r2SCAN with HSE06 band edges run on crystalline WN/amorphous ZrO2 gate stack, with 7 interfacial O atoms per nm² (remark: a learned potential made the glass; doubtful) finished: hole barrier = 2.943 eV
r2SCAN with HSE06 band edges run on largely disordered Os3Tl on amorphous HfO2 (remark: a learned potential made the glass; doubtful) finished: hole barrier = 3.602 eV
r2SCAN with HSE06 band edges run on crystalline AlNb/amorphous Al2O3 gate stack, with 7 interfacial O atoms per nm² (remark: a learned potential made the glass; doubtful) finished: hole barrier = 4.257 eV
r2SCAN with HSE06 band edges run on Pd3Cd/amorphous HfO2 gate stack (remark: a learned potential made the glass; doubtful) finished: hole barrier = 3.24 eV
r2SCAN with hybrid band edges run on amorphous Zn0.8La0.2O1.1/GaN insulator-semiconductor interface (remark: a learned potential made the glass) finished: hole barrier = 0.254 eV
r2SCAN with HSE06 band edges run on Sc3Hf on amorphous SiO2 (remark: a learned potential made the glass; doubtful) finished: hole barrier = 5.883 eV
r2SCAN with hybrid band edges run on amorphous Lu0.7Al0.3O1.5/4H-SiC insulator-semiconductor interface (remark: a learned potential made the glass) finished: hole barrier = 2.429 eV
r2SCAN with hybrid band edges run on amorphous Hf0.9Sc0.1O1.95 on 4H-SiC (remark: a learned potential made the glass) finished: hole barrier = 2.072 eV